DFT results

monoclinic ZrO$_2$ (space group P2$_1$/c, no. 14), N substitutional on O paired with a Nb substitutional on Zr, charge -1, spin 1/2, on the O site with 4 Zr at a mean 2.21 Å, about C1 symmetry, nucleus: Nb with 6 O at 2.03 to 2.28 Å and 1 N at 2.04 Å, part of the defect and with the most spin; HSE (remark: transition-metal guests' couplings missed their lab check; much of the isotropic part may be the PAW potential's error; the PAW potential put a test molecule's isotropic part far off; the orbital term is left out, and may be large); principal ⁹³Nb hyperfine value (smallest in size) -90.9 MHz; principal ⁹³Nb hyperfine value (middle in size) -238 MHz; principal ⁹³Nb hyperfine value (largest in size) -450 MHz; core-polarization part of the isotropic ⁹³Nb hyperfine coupling -48.1 MHz